DFT results

- amorphous In-Zn mixed oxide with a molar In-to-Zn ratio of 1:5, Zn atom (neighbours O at 1.98, 2.02, 2.04 and 2.25 Å; H at 1.85 Å; nearest metal In at 3.09 Å; 1.85 Å from the defect) at an O vacancy holding one H (charge -1; as H on metal; the missing O was bonded to 2 In and 1 Zn; nearest metals In at 1.7 Å, Zn at 1.8 Å, In at 2.6 Å, Zn at 2.8 Å and In at 3.0 Å): LAK on r²SCAN geometries (remark: such values missed their lab check; a learned potential made the glass; it may ionize in a larger cell; metals trap two of the electrons, and in HSE06 such forms are almost never as stable as charge +1) ⁶⁷Zn NMR quadrupolar coupling parameter C_Q 9.9 MHz, EFG asymmetry parameter η 0.17
- amorphous In-Zn mixed oxide with a molar In-to-Zn ratio of 1:2, Zn atom (bonded to 4 O and 1 H; to 4 O without the defect; 1.87 Å from the defect) at an O vacancy holding one H (charge +1; as H on metal; the missing O was bonded to 3 In and 2 Zn; nearest metals Zn at 1.9 Å, In at 2.1 Å, In at 2.5 Å, In at 2.7 Å and Zn at 2.7 Å): HSE06 on r²SCAN geometries (remark: such values missed their lab check; a learned potential made the glass) ⁶⁷Zn NMR quadrupolar coupling parameter C_Q -29.6 MHz
- amorphous Ga-Zn mixed oxide with a molar Ga-to-Zn ratio of 1:1, Zn atom (bonded to 4 O at 1.89 to 2.02 Å), quenched structure 6, no defects: HSE06 on r²SCAN geometries (remark: such values missed their lab check; a learned potential made the glass) ⁶⁷Zn NMR quadrupolar coupling parameter C_Q 20.7 MHz
- amorphous Ga-Zn mixed oxide with a molar Ga-to-Zn ratio of 1:2, Zn atom (bonded to 4 O; 3.43 Å from the defect) at an O vacancy holding one H (charge +1; as H on metal; the missing O was bonded to 1 Ga and 3 Zn; nearest metals Ga at 1.8 Å, Zn at 2.0 Å, Zn at 2.3 Å, Zn at 3.1 Å and Ga at 3.4 Å): LAK on r²SCAN geometries (remark: such values missed their lab check; a learned potential made the glass; includes a lasting rearrangement of the glass) ⁶⁷Zn NMR quadrupolar coupling parameter C_Q 21.1 MHz
- amorphous In-Ga-Zn oxide (In:Ga:Zn = 2:1:3), Zn atom (bonded to 4 O; 3.61 Å from the defect) at interstitial H (charge -1; as H on metal; nearest metals Zn at 1.7 Å, Zn at 1.9 Å, Zn at 2.5 Å, Zn at 2.8 Å and Zn at 3.1 Å): DFT-r2SCAN (remark: such values missed their lab check; a learned potential made the glass; usually not the lowest form at this charge; includes a lasting rearrangement of the glass; the sign means little, as η is near 1) ⁶⁷Zn NMR quadrupolar coupling parameter C_Q 22.8 MHz, EFG asymmetry parameter η 0.91